Computed values

V_O with added H near the a-HfO<sub>2</sub>/a-InGa<sub>3</sub>Zn<sub>2</sub>O<sub>8</sub> interface, z = 5.8 Å into amorphous HfO<sub>2</sub>, with z = 0 at interface 1 / HISS (remark: one site in one model; one charge is only metastable; the passivant doesn't stay bonded at the defect; the same calculation in HSE06 missed its lab check) / E<sub>t</sub> − E<sub>v</sub> (+3/+1), a-InGa<sub>3</sub>Zn<sub>2</sub>O<sub>8</sub>: 4.02 eV
an O vacancy with added 2 H near the interface of amorphous Al2O3 on amorphous InGa3Zn2O8, 5.2 Å into the amorphous Al2O3 from interface 1 / HISS (remark: one site in one model; the passivant doesn't stay bonded at the defect; the same calculation in HSE06 missed its lab check) / E<sub>t</sub> − E<sub>v</sub> (+4/+2), a-InGa<sub>3</sub>Zn<sub>2</sub>O<sub>8</sub>: 2.90 eV